First-principles data

Formula  Space group  Theory  Formation energy [eV/atom]
Hf2YB6  P6/mmm, #191  DFT-r2SCAN  -0.9
PaTlK2Te4  P2/m, #10  r2SCAN+rVV10  -1.0
GaCu2Ca2  C2/c, #15  DFT-r2SCAN  -0.3
Ag2Br2F  Pnma, #62  DFT-r2SCAN  -0.7